At the HSE06//r2SCAN+rVV10 level, the (101) surface of α-cristobalite SiO2 with 4.9 single silanols per nm², after replacing 1.2 OH per nm² with Cl (1.63 nm² supercell) shows a HOMO level of the slab relative to vacuum of -9.04 eV and a lowest empty electronic level of the slab, measured from vacuum of -1.42 eV.
According to r2SCAN+rVV10, a full inhibitor layer of acetic acid (bound by AcOH + H* → C2H3O2* + H2) on Si(100)-(2×1), with one H on each dimer atom (1.18 nm² cell, 6.8 molecules per nm²) (remark: this layer may not form) has an E_HOMO − E_vac of the slab of -3.82 eV and an energy of the slab's lowest empty electronic level with the vacuum level at zero of -2.27 eV.